Calculated properties

r2SCAN gives RuGe2 [C2/m, #12] (at 15 GPa) (remark: doubtful: the average over energy may be far from the value at the Fermi level itself, and can even change the other way) a density of states within about 0.2 eV of the Fermi level of 0.159 states/eV per atom.